## 4H-SiC (P63mc), started as P63mc (form 2)
vdW-DF-cx results
remark: doubtful: it includes the strain energy of another functional's geometry
total-energy difference E − E_P3m1: -0.09 meV atom⁻¹